hexagonal H₃LaO₃ by r2SCAN meta-GGA => shortest O–H distance 0.96 Å, shortest La–O distance 2.55 Å
ilmenite NiTiO3 (R-3) by r2SCAN+U => shortest Ti–O distance 1.87 Å, shortest Ni–O distance 2.05 Å
ClCuSe₂ (#14) by r2SCAN+rVV10 => shortest Cu–Cl distance 2.29 Å, shortest Se–Se bond length 2.30 Å
Y₃ZrO₆ (yttrium zirconium oxide) (#148) by r2SCAN meta-GGA => shortest Zr–O distance 2.09 Å, shortest Y–O distance 2.23 Å
stannite Cu₂MnS₄Sn by r2SCAN meta-GGA => shortest Cu–S distance 2.30 Å, shortest Mn–S distance 2.41 Å, shortest Sn–S distance 2.44 Å
Ba₅Br₆O₄Si (#15) by r2SCAN+rVV10 => shortest Si–O distance 1.63 Å, shortest Ba–O distance 2.61 Å, shortest Ba–Br distance 3.15 Å
C₅H₇AgO₂ (#14) by r2SCAN+rVV10 => shortest H–C distance 1.09 Å, shortest C–O distance 1.26 Å, shortest C–C bond length 1.35 Å, shortest Ag–O distance 2.22 Å
Bi₂SbSe₃ (#164) by r2SCAN+rVV10 => shortest Bi–Se distance 2.86 Å, shortest Sb–Sb bond length 2.88 Å
RaRe2O8 (P-3m1) by r2SCAN+rVV10 => shortest Re–O distance 1.72 Å, shortest Ra–O distance 2.74 Å
orthorhombic O₁₂W₃Y₂ by r2SCAN meta-GGA => shortest W–O distance 1.77 Å, shortest Y–O distance 2.23 Å
wurtzite CdS by r2SCAN+rVV10 => shortest Cd–S distance 2.53 Å
Fe₂O₇P₂ (#2) by r2SCAN+U => shortest P–O distance 1.52 Å, shortest Fe–O distance 2.01 Å